Calculated properties

formula  space group  system  method  remark  result
cubic GaSb  -  Fe-on-Ga substitution, defect charge -1, spin moment 4 μB, phonon-electron scattering not included  r2SCAN + T-matrix and Boltzmann transport  this method missed its lab check on dopants that give free carriers; the defect's scattering is probably a little low; leaves out scattering by the defect's spin or reorientation  threshold defect concentration (lowering the lattice thermal conductivity at 300 K by 10%) 1.5e+19 cm⁻³; threshold defect concentration (lowering the lattice thermal conductivity at 300 K by 50%) 2.4e+20 cm⁻³
wurtzite AlN  P63mc  Zr on Al's site next to a vacancy of N, charge -1, spin 1/2, about Cs symmetry  HSE06  -  net spin on all the Al atoms 0.41 electrons; net spin on all the N atoms 0.23 electrons; net spin on all the Zr atoms 0.35 electrons
bare (001) surface of monoclinic HfO2  -  surface O atom (bonded to 2 Hf, and to Zn of the adsorbate; level with the adsorbate-free surface's top heavy atom; one of 2 alike) beside intact adsorbed ZnEt2, coverage = 0.95/nm2  r2SCAN+rVV10  the surface is metastable, as it has a lower form  shortest bond length O-Hf 2.01 Å; longest bond length O-Hf 2.12 Å; bond length O-Zn (to the adsorbate) 2.05 Å
addition of H4SiO4 to [Hf(H3SiO4)(OH)(H2O)5]²⁺ to form [Hf(H3SiO4)2(H2O)6]²⁺ in aqueous solution  -  ligand, in any protonation state: silicate  PBE0-D3(BJ)/SMD//B3LYP-D4 with no outer waters  not checked against measurements, and ωB97M-V/SMD's mean absolute error on binding constants is 9.3 log units  log10 of the equilibrium constant at 25 °C 0.1
the reaction CH2CH2C(O)CHCCCH* → CH2CH2CO* + CHCCCH* on Ir(100)  -  -  r2SCAN+rVV10//rev-vdW-DF2  not checked against measurements  reaction energy (each species adsorbed separately) -0.51 eV
amorphous InGaZnO4 surface with 6.9 OH groups per nm²  -  band of the bend of OH bonded to Ga and In (the 2nd highest in wavenumber of 4 such; one mode per cell) at the reacting site before the step O-H* + WF6 → O-WF5* + HF, slab model with a cell area of 1.2 nm²  PBEsol  not checked against measurements; one small patch, and a learned potential made the glass  infrared intensity (per cell, field normal to the surface) 6.6 km/mol
clean (010) surface of the β polymorph of Ga2O3  -  band of the antisymmetric C-H stretch of CH3 bonded to Si (4 modes per cell) at the reacting site after the step SiMe3(NMe2) → SiMe3* + NMe2*, slab model with a cell area of 1.4 nm²  r2SCAN+rVV10  such values missed their lab check in r2SCAN+rVV10; the product may have lower forms  harmonic wavenumber (intensity-weighted mean) 3080 cm-1; anharmonic wavenumber (Morse estimate) 2951 cm-1; harmonic wavenumber with D in place of H 2277 cm-1
ZrSiO4 in non-crystalline form  -  one N2 molecule, at one cell's bottleneck, in a ring of 2 Zr, 3 Si and 5 O atoms, centred 1.85 Å from the nearest atom of the undisturbed glass, closest contact N to O 2.26 Å, at the transition state  r2SCAN+rVV10  a learned potential made the glass  harmonic wavenumber of the guest with the glass held still (highest mode) 2350 cm-1; harmonic wavenumber of the guest with the glass held still (2nd highest mode) 410 cm-1; harmonic wavenumber of the guest with the glass held still (3rd highest mode) 370 cm-1; harmonic wavenumber of the guest with the glass held still (4th highest mode) 280 cm-1; harmonic wavenumber of the guest with the glass held still (5th highest mode) 220 cm-1
gaseous NbF2Cl3  -  name: trichlorodifluoroniobium  binary-encounter-Bethe (BEB) theory on G0W0 levels//ωB97X-D3(BJ)  not checked against measurements  peak total electron-impact ionization cross section 15.8 Å²; electron energy at the peak of the ionization cross section 82 eV
F occupying the oxygen site in amorphous 2:1:1 In-Ga-Zn oxide  -  first shell of the O site before the defect is introduced: Ga at 1.87 Å, In at 2.05 and 2.14 Å  HISS  a learned potential made the glass; not checked against measurements; one site in one model  Fermi level, counted upwards from the conduction band minimum, at which the ion takes two electrons and parts into a neutral O vacancy and a distant ion (charge +1) 0.25 eV
amorphous In-Ga-O with In:Ga = 1:5  -  Ga atom (bonded to 5 O; 3.90 Å from the defect) at an O vacancy holding two H (charge 0; as two H on metals; the missing O was bonded to 3 Ga; nearest metals Ga at 1.9 Å, Ga at 2.0 Å, Ga at 2.1 Å, Ga at 3.7 Å and Ga at 3.9 Å)  HSE06 on r2SCAN geometries  such values missed their lab check; a learned potential made the glass  quadrupole coupling C_Q of ⁷¹Ga -26.6 MHz
bare GaAs(110)  -  O atom (in CH3O; bonded to C, and to Ga of the surface) of the adsorbed product of the step MeOH → OMe* + H* (MeOH dissociates at a bond to H), coverage 0.74 per nm²  r2SCAN+rVV10  the product may have lower forms  bond length O-C 1.41 Å; bond length O-Ga (to the surface) 1.81 Å; height above the adsorbate-free surface's top heavy atom 1.1 Å
H interstitial near the Ge(110) interface with GeO2  -  d = 5.6 Å from interface 2 into a-GeO2, bonding: 1 O (q = +1), 1 O (q = -1)  HSE06  one site in one model; a metastable level; its rebonding leaves an atom further out short of a bond; the H stays a proton, with its electrons on the stack's own atoms; this method missed its lab check  transition level above valence band of Ge (0/-1) 0.37 eV; transition level below conduction band of Ge (0/-1) 0.29 eV; transition level above valence band of amorphous GeO2 (0/-1) 3.68 eV; transition level below conduction band of amorphous GeO2 (0/-1) 1.50 eV
bare (111)-oriented rhodium surface  -  O atom (in C5H7CuO2; bonded to C and Cu; one of 2 alike) of the adsorbed product of the step Cu(acac)2 → Cu(acac)* + acac*, coverage = 1.01/nm2  r2SCAN ΔSCF on r2SCAN+rVV10 geometries  not checked against measurements; the product may have lower forms  core-level O 1s binding-energy shift (relative to O bonded to 2 H in gaseous H2O, after adding the adsorbate-free surface's work function) -3.88 eV; initial-state part of the O 1s shift (relative to O bonded to 2 H in gaseous H2O, after adding the adsorbate-free surface's work function) 1.10 eV; final-state (screening) part of the O 1s shift (relative to O bonded to 2 H in gaseous H2O, after adding the adsorbate-free surface's work function) -4.98 eV
amorphous Ga-Zn-O with Ga:Zn = 1:2  -  O atom (bonded to 4 Zn at 1.87 to 2.06 Å), melt-quench model no. 4, without defects  r2SCAN with semicore states  such values missed their lab check; a learned potential made the glass  quadrupole coupling C_Q of ¹⁷O -2.73 MHz
bixbyite In2O3  No. 206  complex of a Ti-on-In substitution and a vacancy on the In sublattice, first In site 6-coordinate by O, mean 2.18 Å, second In site 6-coordinate by O, mean 2.19 Å, spin-only moments 2 μB (charge +2) and 1 μB (charge +1)  r2SCAN  the same atoms are lower as another defect; one charge would lose its carrier to a band; the host also self-traps holes; from an extrapolated curve; such barriers missed their lab check, and real ones can be far lower  classical capture barrier from the configuration-coordinate curves (hole capture at charge +1) 0.14 eV; Marcus capture barrier (hole capture at charge +1) 0.15 eV
transition state of the gas-phase protolysis Pt(acac)2 + HN(CH3)2 → Pt(N(CH3)2)(acac) + Hacac  -  singlet path; Hacac: acetylacetone (enol), acac: acetylacetonate  ωB97X-D3(BJ)  -  magnitude of the imaginary frequency 82 cm-1; total Hirshfeld charge on the first reactant's atoms 0.07 e
pristine NiSi(010) in the Pnma setting with b as the smallest lattice parameter  -  surface Si atom (bonded to 4 Ni, and to F of the adsorbate; 0.1 Å below the adsorbate-free surface's top heavy atom) beside intact adsorbed TaF5, coverage = 0.89/nm2  RPBE ΔSCF on r2SCAN+rVV10 geometries  its lab check passed, but had no case like this; the thin slab distorts; the surface is metastable, as it has a lower form; partly dissociated, with a bond stretched by over 18%; at best metastable, as a reacted form is lower  core-level Si 2p3/2 binding energy (from the Fermi level, calibrated to one measured line) 100.60 eV; core-level Si 2p3/2 binding-energy shift (relative to the substrate's own line) 0.92 eV
RhH(PF3)3 + HI → RhH2I(PF3)3 (gas phase, oxidative addition)  -  -  ωB97X-D3(BJ)  -  reaction entropy at 298 K and 1 bar -169.2 J/(mol K); zero-point contribution to the reaction enthalpy 14.2 kJ/mol
Si3H8* → SiH3SiH2SiH2* + H* step on Si-terminated CoSi2(111) at a 1,4-diisopropyl-1,4-diazabutadiene (iPr-dad) precoverage of 0.7 nm⁻²  -  1.49 nm² cell, iPr-dad: 1,4-diisopropyl-1,4-diazabutadiene  rev-vdW-DF2  not checked against measurements; an adsorbed state may be short-lived  reaction energy (each species adsorbed separately) -0.99 eV
interstitial H in amorphous Ga-Zn oxide (Ga:Zn = 1:1)  -  162-atom sample no. 8  HSE06 (relaxed in HSE06) + transition-state theory with r2SCAN prefactors  a learned potential made the glass; the activation energy is too high, to judge by measurements  log10 of the defect's diffusivity in cm²/s (charge +1, at 100 °C) -15.6
oxidation of the Ge–Ge bond in the germanium cluster model GeH2(GeH3)–GeH3 by HO2⁻ in aqueous solution  -  no further explicit waters, etchant at 1 mol/L, one-step oxidation  LC-ωPBE-D3(BJ)/SMD//B3LYP-D4  this method missed its lab check; the change with temperature is unreliable; with so few waters the barrier may be far off; ωB97M-V's barriers for Ge and SiGe are far above those from measured etch rates  log10 of the Eyring rate per bond in s⁻¹ (80 °C, 1 mol/L of etchant) -5.1
an extra H atom in amorphous Ta50C25N25  -  in one cell, at the highest saddle of the easiest endless path, with nearby atoms Ta 1.74, Ta 1.75, N 1.89, Ta 2.06 Å away, without zero-point energy  RPBE on rescaled r2SCAN geometries  not checked against measurements; for H in metallic glasses such barriers are mostly above the measured ones; a learned potential made the glass  activation energy of permeation (per atom, from H2 gas) 1.12 eV; activation energy of diffusion 1.49 eV
Ruddlesden-Popper Ba4Ti3O10  -  (001) film at 0% biaxial strain, space group Fmm2, the ideal Ruddlesden-Popper cell's axes a ≤ b  PBEsol on r2SCAN+rVV10 geometries  not checked against measurements  mean Born effective charge of O along a -2.96 e; mean Born effective charge of O along b -2.96 e; mean Born effective charge of O along c -2.90 e
C_O with added H near the a-Al2O3/a-InGa3Zn2O8 interface  -  d_int = 5.9 Å (in a-InGa3Zn2O8, from interface #1)  HSE06  one site in one model; the passivant doesn't stay bonded at the defect; this method missed its lab check  isotropic C-13 hyperfine coupling of the atom with the most spin (charge state +4) 107.2 MHz
(2×1)-reconstructed Si0.75Ge0.25(001) surface terminated with hydrogen except at the reaction site  -  band of the symmetric Si-H stretch of SiH3 bonded to Si (2 modes per cell) at the reacting site after the step Si2H6(g) → SiH3* + SiH3* (at the two atoms of one dimer (bare Si and bare Si)), slab model with a cell area of 2.4 nm²  r2SCAN+rVV10  the product may have lower forms  mean length of the stretching bonds 1.486 Å; Cartesian force constant between the bond's two atoms (along the bond) 16.5 eV/Å²
hydroxylated α-Al2O3 (0001) facet with bridge-bonded OH at a surface concentration of 15.3/nm²  -  Al atom (bonded to 3 C, and to O of the surface) of intact adsorbed Al(iBu)3, coverage = 0.73/nm2  r2SCAN+rVV10  -  shortest bond length Al-C 2.01 Å; longest bond length Al-C 2.02 Å; bond length Al-O (to the surface) 1.95 Å; height above the adsorbate-free surface's top heavy atom 2.1 Å
gaseous P(iPr)3  -  name: triisopropylphosphine  PBE0-D3(BJ)//ωB97X-D3(BJ)  -  vertical ionization energy 7.71 eV
zinc-blende SiGe  -  complex of a P-on-Ge substitution and a Sb-on-Si substitution, an ordered alloy, charge +1, spin 1/2, about C3v symmetry, nucleus: Si with 4 Ge at 2.40 Å, 10.25 Å from the atom with the most spin, mean of 3 alike  HSE06  -  net spin on the atom (in its Voronoi cell) 0.008 electrons; net s spin on the atom (in its PAW sphere) 0.001 electrons; net p spin on the atom (in its PAW sphere) 0.002 electrons
α-quartz SiO2  P3221  C on O's site next to interstitial Cu, net spin 1 μB at charge -2 and 0 μB at charge -3, in a metastable form at charge -2  HISS  one charge is never the lowest (negative U); an unsure charge correction; such barriers missed their lab check, and real ones can be far lower  classical capture barrier from the configuration-coordinate curves (electron capture at charge -2) 0.24 eV; Marcus capture barrier (electron capture at charge -2) 0.25 eV
W diffusion along the coincidence interface of Mo(110) with β-Si3N4(0001)  -  matched at 15:2 surface cells, rotated by 19.5°, Si3N4 strained by 3.6% and 1.5%  RPBE  the same calculation in r2SCAN missed its lab check; an idealized interface  energy of the substitutional W above the most stable state of W there 0.00 eV; energy of the pair of substitutional W and a vacancy on Mo sites above the most stable state of W there 0.80 eV; energy of the W interstitial or interstitialcy above the most stable state of W there 1.04 eV
Ru(0001) with no preadsorbed species  -  band of the rock of CH3 bonded to Al (the lower in wavenumber of 2 such; one mode per cell) at the reacting site after the step AlMe3 → AlMe2* + Me*, slab model with a cell area of 1.0 nm²  rev-vdW-DF2  not checked against measurements; the product may have lower forms  infrared intensity (per cell, field normal to the surface) 1.3 km/mol